Calculated properties

We ran r²SCAN+rVV10 on the etch step (*O)2SiF2 + HF(g) + iPrOH(g) → (*O)SiF3 + *OH + CH3(CH(CH3)(OH))(g) (HF breaking the Si-O back bond, with iPrOH as the proton's relay; once the site has reacted with 1 HF) on OH-terminated amorphous SiO2 (4.1 OH nm⁻²) (at the Si atom initially bonded to two F (1.57, 1.58 Å) and two O (1.60, 1.61 Å), 1.61 Å bond cleaved, 1.45 nm² surface cell) (remark: one patch of a glass that a learned potential made; one site of one small amorphous model; the surface is metastable, as it has a lower form) and found that its HOMO level of the slab before the etch step (E_vac = 0) is -8.03 eV, its energy of the lowest unoccupied state of the initial slab, referenced to vacuum is -1.70 eV, its highest occupied energy level of the slab relative to vacuum after the reaction step and removal of any gaseous product is -8.32 eV and its slab LUMO energy vs. vacuum after reaction, with any gas-phase product removed is -1.90 eV.
When Si(111) terminated with 1 ML H (one per top Si atom) and loaded with 3.5 HCl/nm² (1.15 nm^2 surface supercell) is calculated with HSE06//r²SCAN+rVV10 (remark: a rebuilt layer, which a real surface needn't reach; r2SCAN+rVV10 missed its lab check on level shifts), the slab VBM vs. vacuum is -5.69 eV and the lowest empty electronic level of the slab, measured from vacuum is -3.86 eV.